DFT results

## aluminum impurity at the CSL Σ5 (210)[001] symmetric tilt boundary in fcc copper, substitutional at a Cu site 1.1 Å from the GB plane, one solute per 0.86 nm²
r²SCAN results
remark: this method missed its lab check
dopant or impurity segregation energy, bulk Cu substitutional site as zero (negative if trapped): 0.01 eV